Calculated properties

Compound & Symmetry & Case & Theory & Mean electron mass [electron masses] \\
\hline
Sr2HfS4 & Pbam & - & DFT (LDA) & 0.53 \\
Zn$_2$LaBiO$_6$ & R$\bar{3}$ & +3.6% shear, axes [11$\bar{2}$0] and [1$\bar{1}$00] & DFT-r2SCAN & 0.49 \\